{"compound": "FrCsKNbO₄", "space_group": "I4̄", "method": "vdW-DF-cx", "remark": "doubtful: the cell and its end members may not have kept one structure", "mixing enthalpy with respect to I4̄2m FrK₂NbO₄ and I4̄2m FrCs₂NbO₄ [meV atom⁻¹]": -0.593}